When Cl on C's site next to P on Si's site in 4H-SiC [P63mc] (4H polytype, charge -1, spin 1/2, on the hexagonal site of C and the quasi-cubic site of Si, about C1 symmetry, nucleus: Si with 4 C at 1.88 to 1.89 Å, 2.68 Å from the atom with the most spin) is calculated with DD-PBE0 on HSE06 geometries (remark: the isotropic part lacks core polarization), the isotropic ²⁹Si hyperfine parameter A_iso is -25.6 MHz and the ²⁹Si anisotropic hyperfine parameter b (with A∥ = a + 2b) is -1.52 MHz.
We ran HSE06 on Clᵢ-Se_Si in Si (charge 0, spin 1/2, about Cs symmetry, nucleus: Si with 4 Si at 2.35 to 2.36 Å, 4.65 Å from the atom with the most spin, mean of 2 alike) (remark: probably depends on the cell's size; sensitive to the k-mesh; the isotropic part lacks core polarization) and found that its isotropic ²⁹Si hyperfine parameter A_iso is -21.7 MHz and its ²⁹Si anisotropic hyperfine parameter b (with A∥ = a + 2b) is -0.18 MHz.